Simulation summary

| compound | symmetry | theory | volume magnetization μ_0M [T] | spin polarization of the density of states at the Fermi level [%] |
|---|---|---|---|---|
| Ni1 Pt3 | C2/m | r2SCAN meta-GGA | 0.37 | -25 |